{"formula": "monoclinic ZrO2", "sg": "P2_1/c, monoclinic", "case": "pair made of a H interstitial and a H interstitial, charge -1, spin 1/2, about C1 symmetry, nucleus: Zr with 7 O at 2.11 to 2.29 Å and 1 H at 2.40 Å, with the most spin", "xc": "DD-PBE0 on HSE06 geometries", "remark": "hardly checked against measurements for such a metal; this charge is never the stable one; much of the isotropic part may be the PAW potential's error; the isotropic part is numerically unsure by about 3 MHz; the orbital term is left out, and may be large; the isotropic part lacks core polarization", "isotropic ⁹¹Zr hyperfine coupling a [MHz]": 69.7}
{"formula": "monoclinic ZrHfO4", "sg": "Pc, monoclinic", "case": "substitutional C impurity at the O site, polar orthorhombic phase, Hf and Zr in alternate (001) planes, charge -1, spin 1/2, on the O site with 2 Hf and 2 Zr at a mean 2.19 Å, about C1 symmetry, nucleus: Zr with 6 O at 2.04 to 2.32 Å and 1 C at 2.19 Å, 2.19 Å from the atom with the most spin", "xc": "DFT-HSE06", "remark": "this charge is never the stable one; the isotropic part is numerically unsure by about 3 MHz; the isotropic part lacks core polarization", "isotropic ⁹¹Zr hyperfine coupling a [MHz]": -43.6}